First-principles data

| Crystal | Space group | Functional | Result |
|---|---|---|---|
| ZnZr5ScSb | #71 | r2SCAN+rVV10 | density 6.80 g/cm³; energy above competing phases 82 meV/atom; cohesive energy 5.16 eV/atom; states at Fermi level 0.71 per eV per atom |
| ZnAc2O4 | #138 | r2SCAN meta-GGA | density 9.22 g/cm³; energy above competing phases 21 meV/atom; cohesive energy 5.84 eV/atom |